First-principles data

Calculations on an interstitial Ar atom in Zn3MgSe4 in P-43m, No. 215 (alloy with ordered site occupancies) with DD-RSH-CAM (remark: the carriers may be the host's own; a lower state may be missing; the guest may have taken a host atom's site; a further charge may be stable; this method missed its lab check) yield a maximum stable charge state, q_max of 2 e.
Calculations on interstitial Ni in MgAl2O4 spinel in Fd-3m with HSE (remark: a lower state may be missing; a charge may not be stable; the carriers may be the host's own; this method missed its lab check) yield a maximum stable charge state, q_max of 3 e.
With DD-RSH-CAM, we obtain for a F dopant on an O site in cubic La2O3 (remark: a further charge may be stable; this method missed its lab check) a maximum stable charge state, q_max of 1 e and a q_min (lowest stable charge state) of 0.00 e.
Calculations on Cd on Ga's site in Ga7AlAs8 in F-43m (an ordered alloy, on the 24g site with 4 As neighbours at a mean 2.46 Å) with r2SCAN with HSE06 band edges (remark: this method missed its lab check) yield a maximum stable charge state, q_max of 0.00 e and a q_min (lowest stable charge state) of -1 e.
With r2SCAN+rVV10 with HSE06 band edges, we obtain for a Bi dopant on a Se site in gamma-InSe (lattice site of multiplicity 3 and Wyckoff letter a, bonded to 3 In, bond lengths averaging 2.65 Å) (remark: this method missed its lab check) a maximum stable charge state, q_max of 0.00 e and a q_min (lowest stable charge state) of -1 e.
With DD-RSH-CAM, we obtain for a Ca dopant on a Zr site in ZrHfO4 in P-1, No. 2 (alloy with ordered site occupancies) a maximum stable charge state, q_max of 2 e and a q_min (lowest stable charge state) of -2 e.
With HSE, we obtain for a Gd dopant on a Ge site in Ge4Se3S in P-1, No. 2 (chemically ordered alloy, 2i lattice site, coordination shell of 1 S and 2 Se with mean radius 2.53 Å) (remark: a further charge may be stable; this method missed its lab check) a maximum stable charge state, q_max of 1 e and a q_min (lowest stable charge state) of 0.00 e.
With DD-RSH-CAM, we obtain for Sb on C's site in Si2CN4 in Aea2 (remark: the carriers may be the host's own; a charge may not be stable; this method missed its lab check) a maximum stable charge state, q_max of 1 e and a q_min (lowest stable charge state) of -3 e.
Calculations on a Sc dopant on a Cd site in CdMg3Te4 in P-43m, No. 215 (alloy with ordered site occupancies) with DD-RSH-CAM (remark: a further charge may be stable; this method missed its lab check) yield a maximum stable charge state, q_max of 1 e and a q_min (lowest stable charge state) of 0.00 e.
Calculations on Cu on Mg's site in MgZnSe2 in P-4m2 (an ordered alloy) with r2SCAN+rVV10 with HSE06 band edges (remark: this method missed its lab check) yield a maximum stable charge state, q_max of 1 e and a q_min (lowest stable charge state) of -1 e.
With HSE, we obtain for a N dopant on an As site in Al3InAs4 in P-43m, No. 215 (alloy with ordered site occupancies) (remark: a charge may not be stable; a further charge may be stable) a maximum stable charge state, q_max of 0.00 e and a q_min (lowest stable charge state) of -2 e.
With HSE, we obtain for Ag on Ga's site in Ga3AlP4 in P-43m (an ordered alloy) (remark: a charge may not be stable) a maximum stable charge state, q_max of 1 e.